substitutional Cl at the O site in low-density amorphous InGaZnO₄ (ρ = 5.53 g/cm³), mean of the values at the individual sites
functional: HISS
remark: a learned potential made the glass; not checked against measurements; a lower hop is often missed; one hop doesn't show how mobile it is; the sites that gave a value needn't be typical
lowest single-hop migration barrier of Cl, charge +1: 1.08 eV